Calculations on MgAl2Se2S2 [C2] with AM05 yield a volume of 23.8 Å3/atom.
With hybrid DFT (HSE06), we obtain for a Zn dopant on an Al site (ZnAl) (next to 8 Al, 1 Mo, 1 Ti and 2 W) in TiWMoAl9 [Fmm2] (on 1 of 27 sublattice sites) an electronic density of states near the Fermi level (within about 0.4 eV) of 0.209 states/eV per atom.
With vdW-DF2, we obtain for YRu4P2 [P4_2/mnm] an electronic density of states near the Fermi level (within about 0.4 eV) of 0.768 states/eV per atom.
With PET-OMAD-S (machine-learned potential), we obtain for a (11-20)-oriented surface of Sr2PtNiO6 [R-3] (8.3 Å thin film) a surface energy of 1.00 J/m2.
With hybrid DFT (HSE06), we obtain for a (110)-oriented surface of TiTa2Nb2 [C2/m] (4.3 Å thin film) a theoretical Eg of 0.00 eV.
Calculations on K4Li2AsSb [Amm2] with DFT (PBEsol) yield a direction-averaged hole mass mh (harmonic mean) of 1.803 m0, an isotropic shear modulus μ (Hill approximation) of 9.09 GPa, a modulus of elasticity (Hill average) of 23.03 GPa, a highest Gamma-point phonon wavenumber of the calculated cell of 470.1 cm^-1, a ν_VRH of 0.267 and a polycrystalline longitudinal elastic wave velocity vl of 3.477 km/s.
With DFT (r2SCAN), we obtain for a Si dopant on an In site (SiIn) in Fr2LiInCl6 [Fm-3m] (on 1 of 4 sublattice sites) a unit-cell parameter a of 10.40 angstrom, an average of the 6 shortest interatomic distances from the doping site of 2.409 angstrom and a volume change per atom of -1.109 %.
With DFT (PBEsol), we obtain for a neutral Sc-on-Sb antisite (ScSb) in ScPd5Sb [P4/mmm] (supercell size: 28 atoms) an electronic density of states near the Fermi level (within about 0.4 eV) of 0.247 states/eV per atom.
With optB88-vdW, we obtain for GaSiTe4 [I-4] an electronic density of states near the Fermi level (within about 0.4 eV) of 0.631 states/eV per atom.
With DFT (r2SCAN), we obtain for a neutral Sc vacancy (18-fold site) in Sc2Ni12P7 [P-6] (42-atom cell, from the pure elements) a formation enthalpy of 3.66 eV.
Calculations on a (100)-oriented surface of CdHg2SeO6 [P-1] (11.9 Å thin film) with WC yield an ionisation energy of 6.87 eV.
With PET-OMat-S (machine-learned potential), we obtain for LaNiGe [P6_3/mmc] a B0 of 83 GPa.
Calculations on Cu12AlGe3 [Im-3m] with PET-OMAD-S (machine-learned potential) yield a volume of 12.2 Å3/atom.
With DFT (r2SCAN), we obtain for Nb2WGe6 [C222] a density of 9.414 g cm⁻³, a nearest-neighbor distance averaged over all atoms of 2.641 angstrom, a unit-cell parameter a of 4.922 angstrom, a lattice parameter b of 8.592 angstrom, a c-axis length of 6.718 angstrom and an average distance from Ge to its 14 nearest neighbors of 2.933 angstrom.
Calculations on the (010) surface of In3GaN2As2 [Cm] (5.7 Å film) with HISS yield a theoretical Eg (direct) of 1.692 eV.
Calculations on IrCo4Al5 [P4/mmm] with DFT (LDA) yield an electronic density of states near the Fermi level (within about 0.2 eV) of 0.449 states/eV per atom.
With hybrid DFT (HSE06), we obtain for a (11-20)-oriented surface of InGa4P2Sb3 [R3m] (8.4 Å thin film) (remark: doubtful: it includes the strain energy of another functional's geometry) a surface energy of 0.51 J/m2.
With DFT (LDA), we obtain for the neutral F interstitial (F_i) in arsenic(II) sulfide (AsS) [C2/m] (supercell size: 36 atoms) an electronic density of states near the Fermi level (within about 0.4 eV) of 0.119 states/eV per atom.
Calculations on Mo4C3 [R3m] with DFT (r2SCAN) yield an electronic density of states near the Fermi level (within about 0.2 eV) of 0.509 states/eV per atom.
Calculations on Sc2AuAl3 [P63/mmc] with DFT (r2SCAN) yield a unit-cell parameter a of 5.373 angstrom, a c-axis length of 8.550 angstrom, a density of 5.715 g cm⁻³, a nearest-neighbor distance averaged over all atoms of 2.784 angstrom and a smallest interatomic separation of 2.616 angstrom.
With DFT (LDA), we obtain for manganese disulphide (MnS2) [P-3m1] an orbital moment m_orb of the most strongly magnetic element of -0.004 μB.
With PBEsol+D3(BJ), we obtain for BaLaS2F [P4/nmm] a volume of 24.5 Å3/atom.
Calculations on a W dopant on a Hf site (WHf) in hafnium tritelluride (HfTe3) [P2_1/m] (on 1 of 8 sublattice sites) with rVV10 yield an electronic density of states near the Fermi level (within about 0.4 eV) of 0.332 states/eV per atom.
With CAM-B3LYP, we obtain for a neutral Sb vacancy in Ba2AuSb [Fm-3m] (32-atom cell) (remark: doubtful) a theoretical largest eigenvalue gap in the neighborhood of the Fermi level of 1.853 eV, a theoretical E_gap (HOMO-LUMO) of 1.853 eV and a net μ_spin per cell of 1 μB.
With MGGAC, we obtain for a (10-10)-oriented surface of Zr3Ti3GeSi2 [P-62m] (18.2 Å thin film) an electron work function of 3.73 eV.
With SCAN+rVV10, we obtain for a (100) slab of NbPt (thickness ≈ 9 Å, Ta substituted for the outermost Nb) an electronic density of states near the Fermi level (within about 0.2 eV) of 0.932 states/eV per atom.
Calculations on rosiaite (lead metaantimonate) with r²SCAN-L yield an E_f of -1.54 eV per atom.
With HISS, we obtain for a (110)-oriented surface of CaSc2Pt3 [P4/mmm] (9.2 Å thin film) an electron work function of 3.42 eV.
With GAM, we obtain for S substituting for F (site 3 of 3) in BaSn2F5I [Pmma] (1 in 20) (remark: doubtful: the moment doesn't fit the electron count, so bands are partly filled on this k-mesh) a net μ_spin per cell of 0.702 μB and a largest local spin magnetic moment μ_spin of 0.131 μB.
Calculations on chalcopyrite cadmium silicon diarsenide with DFT (r2SCAN) yield a density of 5.033 g cm⁻³, a nearest-neighbor distance averaged over all atoms of 2.436 angstrom, a unit-cell parameter a of 5.918 angstrom, a c-axis length of 10.94 angstrom and an average distance from As to its 4 nearest neighbors of 2.507 angstrom. Measurements on it find a density of 5.12 g/cm³ (chalcopyrite, X-ray density, X-ray diffraction) and a = 5.884, c = 10.882 Å (chalcopyrite, 298 K).
With RS-DDH+SOC, we obtain for a neutral Ga-on-Br antisite (GaBr) (site 1 of 2) in AgGaBr2I2 [P1] (supercell size: 30 atoms) a theoretical largest eigenvalue gap in the neighborhood of the Fermi level of 3.584 eV and a theoretical E_gap (HOMO-LUMO) of 3.584 eV.
With DFT (r2SCAN), we obtain for FeIr2Pd [R3m] (remark: doubtful) a lowest optical-branch frequency at the BZ center (negative for an imaginary mode) of 65.28 cm^-1.